Computed values

formula, symmetry, method, magnetic moment [μ_B/atom]
Sc2Te, Pnma, r2SCAN meta-GGA, 0.0